Simulation summary

When MnPtGa (F-43m) (on the lattice of MnPtSb) is calculated with r²SCAN, the wavenumber of the lowest-lying optical phonon at the Brillouin zone centre (negative if imaginary) is 110.3 1/cm.